compound	symmetry	system	method	calculated band gap Eg [eV]
Na2SrO2 (sodium strontium oxide)	P-3m1	(11-20) surface, 5.6 Å film	HSE06	2.61
MoWCoNi2Si4	Cm	-	vdW-DF2	0.00